Computed values

Within G0W0@ωB97X-D3(BJ)//ωB97X-D3(BJ), gaseous SnMe3F (name: fluorotrimethyltin) (remark: not checked against measurements) is found to have a binding energy of occupied level 8, counted from the highest, with levels of like energy grouped of 22.8 eV and a binding energy of occupied level 9, counted from the highest, with levels of like energy grouped of 34.2 eV.
gaseous C2H5F (name: fluoroethane) was studied in G0W0@ωB97X-D3(BJ)//ωB97X-D3(BJ) (remark: not checked against measurements), where its binding energy of occupied level 8, counted from the highest, with levels of like energy grouped equals 21.4 eV, its binding energy of occupied level 9, counted from the highest, with levels of like energy grouped equals 25.0 eV and its binding energy of occupied level 10, counted from the highest, with levels of like energy grouped equals 37.2 eV.
gaseous CF3SF5 (name: trifluoromethylsulfur pentafluoride) was studied in G0W0@ωB97X-D3(BJ)//ωB97X-D3(BJ) (remark: not checked against measurements), where its binding energy of occupied level 8, counted from the highest, with levels of like energy grouped equals 21.5 eV, its binding energy of occupied level 9, counted from the highest, with levels of like energy grouped equals 22.0 eV, its binding energy of occupied level 10, counted from the highest, with levels of like energy grouped equals 22.7 eV, its binding energy of occupied level 11, counted from the highest, with levels of like energy grouped equals 24.6 eV, its binding energy of occupied level 12, counted from the highest, with levels of like energy grouped equals 27.1 eV and its binding energy of occupied level 13, counted from the highest, with levels of like energy grouped equals 38.6 eV.